DFT results

- methylated silica glass (SiCOH) with equal numbers of methyl groups and Si atoms (simulation cell Si22C22O33H66), one NH3 molecule, in one cell's bottleneck (nearest atom of the empty glass 1.79 Å from its center), at the TS, where the tightest contact is H···H at 2.21 Å: r2SCAN+rVV10 (remark: the glass is a bond-switching model; what the saddle joins is unconfirmed; the barrier is only a lower bound for its path; a lower path may be missing) 7th highest harmonic eigenfrequency of the guest with the glass immobilised 330 1/cm, 8th highest harmonic eigenfrequency of the guest with the glass immobilised 230 1/cm, 9th highest harmonic eigenfrequency of the guest with the glass immobilised 200 1/cm, 10th highest harmonic eigenfrequency of the guest with the glass immobilised 160 1/cm, 11th highest harmonic eigenfrequency of the guest with the glass immobilised 100 1/cm
- amorphous SiO2, one NO molecule, at one cell's bottleneck, in a ring of 9 Si and 9 O atoms, centred 2.7 Å from the nearest atom of the undisturbed glass, closest contact N to O 2.57 Å, at the transition state: r2SCAN+rVV10 (remark: a learned potential made the glass; the search can miss sites where the gas takes an electron or reacts) harmonic vibrational frequency of the guest's highest mode with the glass atoms frozen 1960 1/cm, 2nd highest harmonic vibrational wavenumber of the guest in the rigid glass 230 1/cm, 3rd highest harmonic frequency of the guest (host atoms fixed) 160 1/cm, 4th highest harmonic eigenfrequency of the guest with the glass immobilised 80 1/cm, 5th highest harmonic eigenfrequency of the guest with the glass immobilised 50 1/cm
- a-SiCN:H (21 at.% H, Si46N32C26H28), one CH4 molecule, at rest in the lowest-energy site of one cell, centered 1.74 Å from the nearest atom of the pristine glass, shortest H–H contact 2.13 Å: r2SCAN+rVV10 (remark: the glass is a bond-switching model; bonds of the glass change; for the intact gas, which may also react with the glass; counted from a lower form of the glass) harmonic vibrational frequency of the guest's highest mode with the glass atoms frozen 3130 1/cm, 2nd highest harmonic vibrational wavenumber of the guest in the rigid glass 3120 1/cm, 3rd highest harmonic frequency of the guest (host atoms fixed) 3080 1/cm, 4th highest harmonic eigenfrequency of the guest with the glass immobilised 2980 1/cm, 5th highest harmonic eigenfrequency of the guest with the glass immobilised 1530 1/cm, 6th highest harmonic eigenfrequency of the guest with the glass immobilised 1520 1/cm
- hydrogenated amorphous SiC with 42 atomic percent hydrogen (simulated as Si40C44H60), one H2 molecule, at one cell's bottleneck, in a ring of 12 Si and 12 C atoms, centred 1.54 Å from the nearest atom of the undisturbed glass, closest contact H to H 1.50 Å, at the transition state: r2SCAN+rVV10 (remark: the glass is a bond-switching model) harmonic vibrational frequency of the guest's highest mode with the glass atoms frozen 4320 1/cm, 2nd highest harmonic vibrational wavenumber of the guest in the rigid glass 840 1/cm, 3rd highest harmonic frequency of the guest (host atoms fixed) 570 1/cm, 4th highest harmonic eigenfrequency of the guest with the glass immobilised 320 1/cm, 5th highest harmonic eigenfrequency of the guest with the glass immobilised 250 1/cm
- Si32P4O74 supercell representing PSG with Si/P = 8, one NH3 molecule, at the saddle point of the bottleneck found in one amorphous cell, encircled by 7 Si, 2 P and 9 O atoms, centered 2.32 Å from the closest unperturbed network atom, H and O making the closest contact at 2.05 Å: r2SCAN+rVV10 (remark: the glass is a bond-switching model) 7th highest harmonic eigenfrequency of the guest with the glass immobilised 430 1/cm, 8th highest harmonic eigenfrequency of the guest with the glass immobilised 420 1/cm, 9th highest harmonic eigenfrequency of the guest with the glass immobilised 330 1/cm, 10th highest harmonic eigenfrequency of the guest with the glass immobilised 260 1/cm, 11th highest harmonic eigenfrequency of the guest with the glass immobilised 200 1/cm
- a-C:H with 36 at.% H (modeled as C96H54), one HCl molecule, in one cell's bottleneck (nearest atom of the empty glass 1.69 Å from its center), at the TS, where the tightest contact is H···H at 2.07 Å: r2SCAN+rVV10 (remark: the glass is a bond-switching model; for the intact gas, which may also react with the glass) harmonic vibrational frequency of the guest's highest mode with the glass atoms frozen 2620 1/cm, 2nd highest harmonic vibrational wavenumber of the guest in the rigid glass 560 1/cm, 3rd highest harmonic frequency of the guest (host atoms fixed) 450 1/cm, 4th highest harmonic eigenfrequency of the guest with the glass immobilised 320 1/cm, 5th highest harmonic eigenfrequency of the guest with the glass immobilised 150 1/cm
- amorphous silicon oxycarbide with 9% C and no H (modelled as Si42C10O64), one H2O molecule, at one cell's bottleneck, in a ring of 9 Si and 9 O atoms, centred 2.36 Å from the nearest atom of the undisturbed glass, closest contact H to O 1.71 Å, at the transition state: r2SCAN+rVV10 (remark: the glass is a bond-switching model; for the intact gas, which may also react with the glass) 7th highest harmonic eigenfrequency of the guest with the glass immobilised 270 1/cm, 8th highest harmonic eigenfrequency of the guest with the glass immobilised 180 1/cm